Calculated properties

At the PET-OMat-S (machine-learned potential) level, Nb3Ru2Mo2 intermetallic in #166 shows a G_H of 80.28 GPa, a Hill Young's modulus E_H of 214.6 GPa, a second-order elastic constant C11 of 323.2 GPa, a second-order elastic constant C12 of 163.5 GPa, a second-order elastic constant C13 of 169.5 GPa and a second-order elastic constant C33 of 319.0 GPa.

According to MACE-MPA-0 (machine-learned potential), In2Ga5Bi7 intermetallic in #160 has a G_H of 12.90 GPa, a Hill Young's modulus E_H of 34.72 GPa, a second-order elastic constant C11 of 58.49 GPa, a second-order elastic constant C12 of 27.43 GPa, a second-order elastic constant C13 of 25.89 GPa and a second-order elastic constant C33 of 62.58 GPa.

At the EAM (force field) level, TaW7 intermetallic in #12 shows a G_H of 144.8 GPa, a Hill Young's modulus E_H of 373.0 GPa, an energy difference ΔE with respect to the Immm phase of -6.47 meV atom⁻¹, an isotropic Poisson ratio (VRH) of 0.288, a longitudinal sound velocity v_l (polycrystalline) of 5.062 km s⁻¹ and a transverse acoustic velocity v_T in polycrystalline form of 2.764 km s⁻¹.

At the rVV10 level, PtTiS2Se2 in #164 (on the lattice of TiSnS2Se2) shows a G_H of 13.80 GPa, a Hill Young's modulus E_H of 33.41 GPa, a second-order elastic constant C11 of 98.79 GPa, a second-order elastic constant C12 of 25.56 GPa, a second-order elastic constant C13 of 5.81 GPa and a second-order elastic constant C33 of 7.48 GPa.

At the PET-OMat-S (machine-learned potential) level, Mn2Fe3Pt2Ni3 intermetallic in #123 (remark: not the ground state) shows a G_H of 69.54 GPa, a Hill Young's modulus E_H of 183.9 GPa, a second-order elastic constant C11 of 267.1 GPa, a second-order elastic constant C12 of 77.61 GPa, a second-order elastic constant C13 of 158.3 GPa and a second-order elastic constant C33 of 244.0 GPa.

At the MACE-MPA-0 (machine-learned potential) level, BaIr2Ga5 intermetallic in #71 shows a G_H of 28.76 GPa, a Hill Young's modulus E_H of 69.90 GPa, an isotropic Poisson ratio (VRH) of 0.215, a longitudinal sound velocity v_l (polycrystalline) of 3.033 km s⁻¹, a transverse acoustic velocity v_T in polycrystalline form of 1.827 km s⁻¹ and a Debye temperature derived from elastic moduli of 218.1 K.

According to PET-OMat-S (machine-learned potential), TiTaIrRu5 intermetallic in #25 has a G_H of 112.9 GPa, a Hill Young's modulus E_H of 294.3 GPa, an isotropic Poisson ratio (VRH) of 0.303, a longitudinal sound velocity v_l (polycrystalline) of 5.512 km s⁻¹, a transverse acoustic velocity v_T in polycrystalline form of 2.928 km s⁻¹ and a Debye temperature derived from elastic moduli of 398.5 K.

At the MACE-MPA-0 (machine-learned potential) level, Ag4Ni5 intermetallic in #139 shows a G_H of 38.09 GPa, a Hill Young's modulus E_H of 102.9 GPa, a second-order elastic constant C11 of 141.4 GPa, a second-order elastic constant C12 of 93.63 GPa, a second-order elastic constant C13 of 107.3 GPa and a second-order elastic constant C33 of 138.8 GPa.

According to PET-OMat-S (machine-learned potential), Na2Zn2GeSn in P-6m2 has a G_H of 20.12 GPa, a Hill Young's modulus E_H of 50.86 GPa, a second-order elastic constant C11 of 85.19 GPa, a second-order elastic constant C12 of 21.30 GPa, a second-order elastic constant C13 of 24.78 GPa and a second-order elastic constant C33 of 36.50 GPa.

At the MACE-MPA-0 (machine-learned potential) level, TiVCrN3 (titanium vanadium chromium nitride) in #156 shows a G_H of 108.5 GPa, a Hill Young's modulus E_H of 283.5 GPa, a second-order elastic constant C11 of 371.0 GPa, a second-order elastic constant C12 of 162.3 GPa, a second-order elastic constant C13 of 188.1 GPa and a second-order elastic constant C33 of 380.7 GPa.

According to SevenNet-l3i5 (machine-learned potential), AgCu2ZrSe4 (silver copper zirconium selenide) in #121 has a G_H of 11.21 GPa, a Hill Young's modulus E_H of 31.39 GPa, a second-order elastic constant C11 of 57.14 GPa, a second-order elastic constant C12 of 45.93 GPa, a second-order elastic constant C13 of 49.46 GPa and a second-order elastic constant C33 of 73.40 GPa.

At the PET-MAD-S 1.6+D3(BJ) (machine-learned potential) level, CSe2 in P42/mnm (at 1.5 GPa) shows a G_H of 4.51 GPa, a Hill Young's modulus E_H of 12.24 GPa, a second-order elastic constant C11 of 16.27 GPa, a second-order elastic constant C12 of 11.83 GPa, a second-order elastic constant C13 of 13.76 GPa and a second-order elastic constant C33 of 19.61 GPa.

According to DFT-r2SCAN, SnKCs2OF5 in #107 has a G_H of 18.56 GPa, a Hill Young's modulus E_H of 47.42 GPa, a second-order elastic constant C11 of 59.64 GPa, a second-order elastic constant C12 of 32.50 GPa and a second-order elastic constant C13 of 18.91 GPa.

At the DFT-PBEsol level, BaYAgTe3 in Cmcm shows a G_H of 20.33 GPa, a Hill Young's modulus E_H of 52.16 GPa, an isotropic Poisson ratio (VRH) of 0.283, a longitudinal sound velocity v_l (polycrystalline) of 3.236 km s⁻¹ and a transverse acoustic velocity v_T in polycrystalline form of 1.780 km s⁻¹.

At the PET-MAD-S 1.6 (machine-learned potential) level, CdAg2SiS2Se2 in #5 shows a G_H of 14.54 GPa, a Hill Young's modulus E_H of 39.94 GPa, an isotropic Poisson ratio (VRH) of 0.373, a longitudinal sound velocity v_l (polycrystalline) of 3.779 km s⁻¹, a transverse acoustic velocity v_T in polycrystalline form of 1.700 km s⁻¹ and a Debye temperature derived from elastic moduli of 198.3 K.

At the DFT-r2SCAN level, ZrPdPb intermetallic in #216 (on the lattice of TiPdPb) shows a G_H of 63.74 GPa, a Hill Young's modulus E_H of 170.1 GPa, a second-order elastic constant C11 of 247.5 GPa, a second-order elastic constant C12 of 133.1 GPa and a second-order elastic constant C44 of 68.51 GPa.